First-principles data

[MN12-SX] lithium niobite (LiNbO2), uniaxially strained by +3% along [11-20]: theoretical band gap = 2.2 eV
[revTPSS] Ba6S5 (C2/m): theoretical band gap = 0.0 eV